DFT results

r2SCAN meta-GGA predicts that ZnCo4V3 (space group R-3m) has an energy of formation of -0.15 eV/atom.
WC gives Nb4PdAg (space group Cmmm) a density of states within about 0.2 eV of the Fermi level of 0.585 states/eV per atom.
rVV10 predicts that Cu3Nb (space group Pm-3m) has a bulk modulus of 144 GPa.
HISS gives CuNi2Ru (space group P-6m2) (-2.25% uniaxial strain along [1-100]) a density of states within about 0.2 eV of the Fermi level of 0.576 states/eV per atom and a mean Fermi velocity of 5.430 10⁵ m/s.